Simulation summary

compound  space group  case  method  result  measured
BaPtSi3  I4mm  -  r2SCAN  mass density 7.01 g/cc; ΔE vs. competing phases 14 meV/atom; crystal binding energy relative to isolated atoms 4.99 eV per atom; electronic density of states at the Fermi level N(EF) 0.33 per eV per atom  -
LiBeSb  F-43m  -  r2SCAN+rVV10  mass density 4.54 g/cc; ΔE vs. competing phases -13 meV/atom; crystal binding energy relative to isolated atoms 3.11 eV per atom  -
quartz-type BAsO4  P3121  -  r2SCAN  mass density 4.00 g/cc; ΔE vs. competing phases 30 meV/atom; crystal binding energy relative to isolated atoms 5.20 eV per atom  density 4.004 g/cm³ (high-pressure trigonal, quartz type, calculated from X-ray cell)
Ba3BiAs  P2_1/c  -  r2SCAN+rVV10  mass density 5.57 g/cc; ΔE vs. competing phases 36 meV/atom; crystal binding energy relative to isolated atoms 3.69 eV per atom  -
Nb3Sb2Te5  Pn-3m  -  r2SCAN+rVV10  mass density 8.05 g/cc; ΔE vs. competing phases 10 meV/atom; crystal binding energy relative to isolated atoms 4.33 eV per atom  -
CoRh2S4  C2/m  -  r2SCAN+rVV10  mass density 6.22 g/cc; ΔE vs. competing phases 31 meV/atom; crystal binding energy relative to isolated atoms 4.72 eV per atom; electronic density of states at the Fermi level N(EF) 0.14 per eV per atom  -
FeNi4Al  P4/mmm  -  r2SCAN  mass density 7.97 g/cc; ΔE vs. competing phases 17 meV/atom; crystal binding energy relative to isolated atoms 4.77 eV per atom; electronic density of states at the Fermi level N(EF) 0.58 per eV per atom  -
Sr4PtTi3O12  P4/mmm  no spin  r2SCAN  mass density 6.09 g/cc; crystal binding energy relative to isolated atoms 6.06 eV per atom  -
MoReIr2  Pmm2  -  r2SCAN  mass density 19.10 g/cc; ΔE vs. competing phases 7 meV/atom; crystal binding energy relative to isolated atoms 7.21 eV per atom; electronic density of states at the Fermi level N(EF) 0.45 per eV per atom  -
TaNbO4  P21  -  r2SCAN  mass density 7.99 g/cc; ΔE vs. competing phases 63 meV/atom; crystal binding energy relative to isolated atoms 7.11 eV per atom  -
ZrTaVIr3Sn2Bi  Cm  -  r2SCAN  mass density 12.29 g/cc; crystal binding energy relative to isolated atoms 5.95 eV per atom  -
ordered Mg0.75Cd0.25S  Pm-3m  -  r2SCAN+rVV10  mass density 3.58 g/cc; ΔE vs. competing phases 36 meV/atom; crystal binding energy relative to isolated atoms 3.81 eV per atom  -
Li3Zr6O2  P-3m1  -  r2SCAN  mass density 4.82 g/cc; ΔE vs. competing phases 105 meV/atom; crystal binding energy relative to isolated atoms 5.04 eV per atom; electronic density of states at the Fermi level N(EF) 0.37 per eV per atom  -
Hf24In7Ga8B24  P-62m  -  r2SCAN  mass density 10.67 g/cc; ΔE vs. competing phases 59 meV/atom; crystal binding energy relative to isolated atoms 6.16 eV per atom; electronic density of states at the Fermi level N(EF) 0.25 per eV per atom  -
AgVMoO5(TeO3)  P2_1/c  -  r2SCAN  mass density 4.67 g/cc; crystal binding energy relative to isolated atoms 4.87 eV per atom  -
LaNb8O14  Pbam  -  r2SCAN  mass density 6.51 g/cc; ΔE vs. competing phases 14 meV/atom; crystal binding energy relative to isolated atoms 6.92 eV per atom; electronic density of states at the Fermi level N(EF) 0.16 per eV per atom  -